the gas-phase reaction Zr(NMe2)(OMe)3 → Zr(NMe2)(OMe)2 + OMe was studied in a collision-limit estimate on ωB97M-V//PBE0-D3(BJ) (remark: not checked against measurements), where its log10 of an upper bound on the high-pressure rate constant in s⁻¹ (200 °C) equals -32.4, its log10 of an upper bound on the high-pressure rate constant in s⁻¹ (300 °C) equals -23.4 and its log10 of an upper bound on the high-pressure rate constant in s⁻¹ (400 °C) equals -17.1. the gas-phase reaction [Mg(SiH3)2]2 → 2 Mg(SiH3)2 was studied in a collision-limit estimate on ωB97M-V//PBE0-D3(BJ) (remark: not checked against measurements), where its log10 of an upper bound on the high-pressure rate constant in s⁻¹ (200 °C) equals 9.0, its log10 of an upper bound on the high-pressure rate constant in s⁻¹ (300 °C) equals 10.7 and its log10 of an upper bound on the high-pressure rate constant in s⁻¹ (400 °C) equals 11.9. the gas-phase reaction RhCp(CO)(N2) → RhCp(N2) + CO was studied in a collision-limit estimate on CCSD(T)//PBE0-D3(BJ) (remark: not checked against measurements), where its log10 of an upper bound on the high-pressure rate constant in s⁻¹ (200 °C) equals -5.6, its log10 of an upper bound on the high-pressure rate constant in s⁻¹ (300 °C) equals -1.4 and its log10 of an upper bound on the high-pressure rate constant in s⁻¹ (400 °C) equals 1.6. the gas-phase reaction Mo(CO)3 → Mo(CO)2 + CO was studied in a collision-limit estimate on ωB97M-V//PBE0-D3(BJ) (remark: not checked against measurements), where its log10 of an upper bound on the high-pressure rate constant in s⁻¹ (200 °C) equals -6.7, its log10 of an upper bound on the high-pressure rate constant in s⁻¹ (300 °C) equals -2.2 and its log10 of an upper bound on the high-pressure rate constant in s⁻¹ (400 °C) equals 0.9.